[PBEsol] monoclinic Al₃GaSc₂N₆ (Cm, no. 8), +2% uniaxial strain along [001], other dimensions held: calculated band gap = 3.01 eV
[HSE03] cubic cobalt zirconium hexafluoride: calculated band gap = 0.00 eV
[PBE] TaW4C5 (P-6m2), +3% biaxial strain in the (0001) plane: calculated band gap = 0.00 eV
[BLYP] PdAu (R-3m): calculated band gap = 0.00 eV